Calculated properties

r²SCAN predicts that Pd5Pt6Zn (space group Immm) has a heat of formation of -0.15 eV atom⁻¹.
r²SCAN gives TiCu2 (space group Cmcm, #63) a heat of formation of -0.13 eV atom⁻¹.
r²SCAN predicts that NbMnCo2 (space group Fm-3m) has a heat of formation of -0.23 eV atom⁻¹.
r²SCAN predicts that BaNi3Ga2 (space group C2/m) has a heat of formation of -0.30 eV atom⁻¹.